First-principles data

| Formula | Symmetry | System | Functional | Remark | Net moment [μB per atom] | lab value |
|---|---|---|---|---|---|---|
| tetragonal CoIr | P4/mmm, tetragonal | - | DFT (LDA) | - | 0.3 | - |
| NiGa2Se4 | I-42m | (101) surface, 4.9 Å film | DFT-PBE | - | 0.3 | - |
| monoclinic H₄MnO₂Cl₂ | C2/m, monoclinic | - | RPBE | - | 0.6 | - |
| ReAg2Cl6 | R-3 | sheet, 1 layer | vdW-DF-C09 | - | 0.3 | - |
| orthorhombic Fe₂CoNi | Pmma, orthorhombic | (100) facet, 7.0 Å film | DFT-PBEsol | - | 1.9 | - |
| orthorhombic Mn₂GaAl | Pmmm, orthorhombic | - | PW91 | - | 1.2 | - |
| corundum V2O3 | R-3c | (0001) surface, 4.7 Å film | PBEsol+U | doubtful: the result may owe much to the strain of another method's geometry | 0.8 | - |
| L21 FeCo₂In | - | (110) facet, 8.3 Å film | PW91 | - | 1.3 | - |
| triclinic V₂MoWO₈ | P1, triclinic | - | revPBE | - | 0.5 | - |
| α-iron | - | - | AM05 | - | 2.1 | saturation moment per atom 2.22 μB (bulk) |
| monoclinic TiVO₄ | Pc, monoclinic | (010) facet, 4.6 Å film | DFT-r2SCAN | - | 0.2 | - |
| hexagonal NiFe | P-6m2, hexagonal | (11-20) facet, 8.6 Å film | DFT-r2SCAN | - | 1.8 | - |